According to DFT (r2SCAN), Na2LaYO4 (C2/m) (-3% uniaxial strain along [100]) has a theoretical bandgap of 4.71 eV. At the PET-OMAD-S (machine-learned potential) level, Al4PSbAs2 (I-4) (+0.8% biaxial strain in the (001) plane) shows a strain energy per atom of 0.919 meV atom⁻¹ and an average in-plane stress (tensile positive) of 0.775 GPa.